Computed values

compound	system	method	remark	⁶⁹Ga quadrupolar coupling constant C_Q [MHz]	local spin population from Voronoi analysis [electrons]
gallium(III) nitride	complex formed by a zinc substitutional on gallium and a zinc substitutional on gallium, charge 0, spin 1, about Cs symmetry, nucleus: Ga with 4 N at 1.92 to 1.97 Å, 3.3 Å from the atom with the most spin	r2SCAN on HSE06 geometries	probably depends on the cell's size	-10.4	0.001